Calculated properties

1. CuMg₄O₅ [C2/m, monoclinic]: r2SCAN+U (on a learned potential's structures, which DFT didn't relax again where its forces were small, with any size correction from that potential's own relaxations) migration energy for vacancy-mediated O diffusion along the most favorable pathway 2.13 eV
2. Ag₂CdSiSe₂S₂ [C2, monoclinic]: HISS calculated Eg (HISS) 2.18 eV, calculated HISS minimum direct gap minus fundamental gap 0.12 eV
3. Pt₆Pb₂Si [P6̄2m, hexagonal]: r2SCAN meta-GGA density ρ 16.94 g/cc, energy above the convex hull of competing phases 172 meV atom⁻¹, energy of cohesion 5.17 eV atom⁻¹, density of states at the Fermi level 0.23 per eV per atom
4. Ca₂MgPt₇P₃ [I4̄m2, tetragonal]: r2SCAN meta-GGA net spin moment 0.0 μ_B/atom
5. ThHfO₄ [I4₁/a, tetragonal]: r2SCAN+rVV10 net spin moment 0.0 μ_B/atom
6. GaGe11F24 [P1]: r2SCAN+D4 mean atomic volume 16 Å^3/atom
7. La5Sc [Cmcm], (132) surface: DFT-LDA E_surf 0.9 J/m^2
8. (0001)-oriented Pa₂CCl surface [R3̄m, rhombohedral]: r2SCAN+rVV10 E_surf 0.8 J/m^2
9. WFeAl2Si2 [F222]: r2SCAN meta-GGA calculated band gap Eg 0.8 eV
10. Ag2MnGaSe4 [I-4]: r2SCAN+rVV10 density ρ 5.54 g/cc, energy above the convex hull of competing phases 54 meV atom⁻¹, energy of cohesion 3.43 eV atom⁻¹, density of states at the Fermi level 0.40 per eV per atom
11. (111)-oriented Ni₄GeAs surface [Pnma, orthorhombic], non-spin-polarized: r2SCAN meta-GGA E_surf 1.1 J/m^2
12. PdZn15Sn16As8P24 [P1]: r2SCANh (remark: the magnetic order is undecided) net spin moment 0.0 μ_B/atom